First-principles data

Task: estimate the r2SCAN result for N substituting for Ge (site 1 of 6) in SnGe3Si (Cm) (1 in 18).
Answer: substitution energy 1.61 eV

Q: What does rev-vdW-DF2 give for the (010) surface of La2PdGe2 (C2/m) (6.6 Å film)?
A: The work function is 3.42 eV.